Simulation summary

[G0W0@ωB97X-D3(BJ)//ωB97X-D3(BJ)] gaseous ZrCl3(OPh), name: trichloro(phenoxo)zirconium (remark: not checked against measurements): binding energy of occupied level 25 (counted from the highest, with levels of like energy grouped) = 31.5 eV, binding energy of occupied level 26 (counted from the highest, with levels of like energy grouped) = 38.8 eV
[G0W0@ωB97X-D3(BJ)//ωB97X-D3(BJ)] gaseous ZrCl3(Me-amd), name: trichloro(N,N'-dimethylacetamidinato)zirconium (remark: not checked against measurements): binding energy of occupied level 25 (counted from the highest, with levels of like energy grouped) = 37.9 eV